Computed values

Within ωB97X-D3(BJ), the transition state of the gas-phase protolysis NiCp(NO) + HCOOH → Ni(HCOO)(NO) + CpH (singlet path) (remark: spin-contaminated) is found to have a breaking Ni–C bond length of 2.15 Å, a Mayer bond order of the breaking Ni–C bond of 1.16, a breaking H–O bond length of 1.35 Å, a Mayer bond order of the breaking H–O bond of 0.35, an incipient Ni–O bond distance of 2.00 Å and a forming-bond Ni-O Mayer BO of 0.46.